Computed values

Crystal & System & Functional & Remark & Nearest-neighbor distance from the molecule's Mo to surface O [Å] & Nearest-neighbor distance from the molecule's F to surface Hf [Å] & Adsorption-induced elongation of the molecule's longest-stretched Mo-F bond [%] & Bader charge of the adsorbate [e] \\
\hline
amorphous HfO2 with 6.7 F per nm² & MoF6 adsorbed, 1.19 nm² cell & r²SCAN+rVV10 & includes a rearrangement of the surface; one patch of a glass that a learned potential made; the slab has a lower form & 1.77 & 2.10 & 15 & -0.61 \\